| Compound | Method | Eckart tunneling factor at the highest transition state (100 °C, singlet path) | Eckart tunneling factor at the highest transition state (200 °C, singlet path) | Eckart tunneling factor at the highest transition state (300 °C, singlet path) | Eckart tunneling factor at the highest transition state (400 °C, singlet path) |
|---|---|---|---|---|---|
| gas-phase oxidative addition of SiH<sub>2</sub>Cl<sub>2</sub> to Mo(CH<sub>2</sub>CHCHCH<sub>2</sub>)<sub>2</sub> to form Mo(CH<sub>2</sub>CHCHCH<sub>2</sub>)<sub>2</sub>(SiH<sub>2</sub>Cl)Cl | ωB97M-V//ωB97X-D3(BJ) | 1 | 1 | 1 | 1 |